Computed values

Calculations on YCa$_{3}$NP$_{2}$ in Immm (+1.5% [001] uniaxial strain, lateral dimensions fixed) with DFT (PBEsol) yield a hole eff. mass (directional harmonic avg.) of 0.259 mₑ, an E(ε) − E(0) of 2.019 meV/atom and a σ (uniaxial, tension positive) of 2.055 GPa.

Calculations on ordered Ge$_{1.5}$Si$_{1.5}$N$_{4}$ in R3 (+3% [0001] uniaxial strain, lateral dimensions fixed) with DFT (PBEsol) (remark: doubtful) yield a hole eff. mass (directional harmonic avg.) of 1.331 mₑ.

With DFT (PBEsol), we obtain for Al$_{4}$In$_{3}$P$_{4}$As$_{3}$ in R3m (under 4.5 GPa) a hole eff. mass (directional harmonic avg.) of 0.235 mₑ.

Calculations on Pb$_{2}$AgLiS$_{3}$ in Cm with DFT (r2SCAN) yield a hole eff. mass (directional harmonic avg.) of 0.630 mₑ, an isotropic shear modulus μ (Hill approximation) of 14.52 GPa, an aggregate Young's modulus Y (VRH) of 37.39 GPa, a Poisson's ratio (Voigt–Reuss–Hill average) of 0.288 and a longitudinal wave speed c$_{L}$ in a polycrystal of 2.809 km/s.

With DFT (r2SCAN), we obtain for double perovskite YBa$_{2}$SbO$_{6}$ in Fm-3m (+4.5% [110]/[001] shear strain) (remark: doubtful) a hole eff. mass (directional harmonic avg.) of 1.452 mₑ.

With DFT (r2SCAN), we obtain for MnCN$_{2}$ in P6$_{3}$/mmc (remark: not the ground state) a hole eff. mass (directional harmonic avg.) of 0.869 mₑ, an isotropic shear modulus μ (Hill approximation) of 29.68 GPa, an aggregate Young's modulus Y (VRH) of 81.47 GPa, an elastic stiffness coefficient c$_{11}$ of 138.4 GPa, an elastic stiffness coefficient c$_{12}$ of 57.43 GPa and an elastic stiffness coefficient c$_{13}$ of 78.43 GPa.

Calculations on WAu$_{2}$S$_{4}$ in I-42m with r2SCAN-L yield a hole eff. mass (directional harmonic avg.) of 0.662 mₑ.

With r2SCAN+D3(BJ), we obtain for Zr$_{2}$HfS$_{5}$Te in P1 (biaxially strained by -1% in the (001) plane) a hole eff. mass (directional harmonic avg.) of 0.376 mₑ, an E(ε) − E(0) of 2.325 meV/atom and a mean in-plane stress σ$_{∥}$ (positive = tensile) of -1.500 GPa.

Calculations on Sr$_{3}$SiH$_{2}$ in Cmcm with r2SCAN+rVV10 yield a hole eff. mass (directional harmonic avg.) of 0.867 mₑ.

Calculations on ordered NbReS$_{3.5}$Te$_{0.5}$ in Pm (+1.5% [010] uniaxial strain) with optB86b-vdW yield a hole eff. mass (directional harmonic avg.) of 1.093 mₑ.

Calculations on C$_{6}$H$_{12}$N$_{2}$S$_{4}$ in P-1 (under 4 GPa) with mTASK (remark: doubtful) yield a hole eff. mass (directional harmonic avg.) of 1.375 mₑ.

Calculations on RhTlCs$_{2}$Cl$_{6}$ in Fm-3m with DFT (r2SCAN) (remark: doubtful) yield a hole eff. mass (directional harmonic avg.) of 3.799 mₑ.

Calculations on a two-dimensional crystal of InSe (uniaxially strained by -0.8% along a shortest lattice vector) with PBEsol+D3(BJ) (remark: doubtful) yield a hole eff. mass (directional harmonic avg.) of 3.290 mₑ.

With DFT (PBEsol), we obtain for BaGe3Te4 in Pm (+1.5% biaxial strain in the (100) plane) a hole eff. mass (directional harmonic avg.) of 0.179 mₑ, an E(ε) − E(0) of 2.660 meV/atom and a mean in-plane stress σ$_{∥}$ (positive = tensile) of 0.948 GPa.

Calculations on HgS in Pnma with v2-sregTM (remark: doubtful: the result may have an error that comes from the set-up or the analysis) yield a hole eff. mass (directional harmonic avg.) of 0.993 mₑ.

With r2SCAN+D3(BJ), we obtain for C₅H₅ClIAs in P2₁/m (at 2 GPa) (remark: doubtful) a hole eff. mass (directional harmonic avg.) of 2.355 mₑ.

With PBEsol+D3(BJ), we obtain for CsKTeSe in P3m1 (on the lattice of CsRbTeSe) a hole eff. mass (directional harmonic avg.) of 1.785 mₑ.

With DFT (PBEsol), we obtain for Mo$_{2}$Ba$_{6}$N$_{6}$O in R-3 a hole eff. mass (directional harmonic avg.) of 0.874 mₑ, an isotropic shear modulus μ (Hill approximation) of 24.78 GPa, an aggregate Young's modulus Y (VRH) of 64.74 GPa, an elastic stiffness coefficient c$_{11}$ of 103.9 GPa and an elastic stiffness coefficient c$_{12}$ of 38.52 GPa.

Calculations on ordered Ba$_{0.5}$Ca$_{0.5}$TiO$_{3}$ in Amm2 (biaxially strained by -3% in the (010) plane) with DFT (r2SCAN) yield a hole eff. mass (directional harmonic avg.) of 1.216 mₑ, an E(ε) − E(0) of 26.15 meV/atom and a mean in-plane stress σ$_{∥}$ (positive = tensile) of -11.87 GPa.

With hybrid DFT (HSE06), we obtain for MgCoC4N4Se4 in I-4 (remark: doubtful) a hole eff. mass (directional harmonic avg.) of 6.447 mₑ.

Calculations on SrLa2SnO6 in R3 (-1% biaxial strain in the (0001) plane) with hybrid DFT (HSE06) (remark: doubtful) yield a hole eff. mass (directional harmonic avg.) of 1.780 mₑ.

Calculations on Ga2SeSTe in Cc (+4.5% shear strain between [010] and [001]) with optB88-vdW yield a hole eff. mass (directional harmonic avg.) of 0.479 mₑ.

Calculations on C8H32B6CrO2 in P21/c (at 6 GPa) with hybrid DFT (HSE06) (remark: not the ground state; doubtful: the run may have ended in a false, metastable or unconverged electronic or spin state) yield a hole eff. mass (directional harmonic avg.) of 7.191 mₑ and a highest spin magnetic moment among all atomic sites of 1.587 μ_B.

Calculations on ordered Ga$_{0.375}$Al$_{0.625}$P$_{0.125}$As$_{0.875}$ in R3m (in the In$_{3}$Al$_{5}$PAs$_{7}$ lattice) with DFT (r2SCAN) yield a hole eff. mass (directional harmonic avg.) of 0.194 mₑ.